Computed values

| compound | space group | system | functional | result |
|---|---|---|---|---|
| α-Al2O3 | R-3c | N on O's site, charge +5, N relaxed off the site, like an interstitial beside a vacancy | HSE06 hybrid DFT | on-site force constant of N along the softest direction 7.9 eV/Å²; intermediate principal on-site spring constant k$_{mid}$ of nitrogen 57.5 eV/Å²; N self-force constant along the stiffest principal axis 63.2 eV/Å² |
| 4H-SiC | P63mc | N on C's site, 4H polytype, hexagonal (h) C site, charge +1 | DFT (PBEsol) | N self-force constant (same in all directions) 17.6 eV/Å² |